Co2PdCl6 [P-3m1] by r²SCAN+U → computed least direct gap 2.09 eV
K2PtBi2 [Cmcm] by HSE06 → computed least direct gap 0.39 eV
VPt [Pm-3m] by PBE → computed band gap 0.00 eV
Cs2Te [Pnma], non-spin-polarized by PBE → formation energy -1.02 eV per atom; vs measured: Cs2Te (Pnma): formation enthalpy = -361.42 kJ/mol (solution calorimetry)
BiThGeTaO8 [I-4] by HSE06 → computed band gap 4.96 eV
LiMnCl4 [P2_12_12] by r²SCAN+U → volume 21.7 Å³ per atom
NiMn2Se3 [P6_3/mcm] by HSE06 → computed least direct gap 1.73 eV
Lu2MgGa2 [P4/mbm] by r2SCAN → formation energy -0.58 eV per atom